Computed values

r2SCAN run on excess chlorine atom in a-W36Si14N50, in one cell, at the highest saddle of the easiest endless path, with nearby atoms N 2.33, W 2.34, N 2.48, W 2.77, W 2.88 Å away (remark: a learned potential made the glass) finished: Bader charge on Cl = -0.56 e, estimated chlorine partial volume v_Cl = 18.9 Å³, largest single-atom displacement in the host matrix (species: N) = 1.45 Å
r2SCAN on r2SCAN+rVV10 geometries run on α-cristobalite SiO2(101) with 4.9 single silanols per nm², Cl atom (in Cl3HSW; bonded to W; accepting 2 H bonds from O; one of 3 alike) of the adsorbed product of the step O-WCl4* + H2S → O-WCl3(SH)* + HCl (earlier: WCl5 binds at O-H and loses Cl as HCl), coverage 0.61 per nm² (remark: the product may have lower forms) finished: ground-state q_Bader(Cl) = -0.58 e, Bader charge of Cl with the core hole (hole charge included) = 0.06 e, adsorbate Bader electron gain in the core-hole state (overstates charge transfer) = 0.15, range of initial-state Cl 2p3/2 core-level shifts among like atoms (max − min) = 0.37 eV